Computed values

When Tl2MnPdCl6 (space group P4/mbm, no. 127) is calculated with r²SCAN+U, the theoretical lowest direct bandgap is 1.07 eV. When Ni6Si2As (space group P-62m, no. 189) is calculated with PBE, the theoretical electronic band gap is 0.00 eV.